Co2 Y1 Zn1 (space group R3m, #160), (11-20) surface, 8.0 Å slab; LDA; calculated energy gap: 0.00 eV
Cu1 Hf3 (space group P4/mmm, #123), (110) surface, 8.8 Å slab; r2SCAN+rVV10; calculated energy gap: 0.00 eV
Cl6 Mg1 Mn1 Rb1 (space group C2, #5), (100) surface, 13.0 Å slab; GGA-PBEsol; calculated energy gap: 0.60 eV
H6 Pb1 Sr1 (space group R-3, #148); HSE06 (remark: doubtful); calculated energy gap: 0.28 eV